With HSE06 on r2SCAN geometries, we obtain for an O atom (bonded to 3 In and 1 Ga; 3.29 Å from the defect) at an O vacancy (charge 0; the missing O was bonded to 2 In and 1 Ga; nearest metals Ga at 1.1 Å, In at 2.0 Å, In at 3.0 Å, Zn at 3.2 Å and In at 3.6 Å) in amorphous InGaZnO4 (cooled at 270 K/ps) (remark: such values missed their lab check; a learned potential made the glass; includes a lasting rearrangement of the glass) a quadrupole coupling C_Q of ¹⁷O of -2.42 MHz.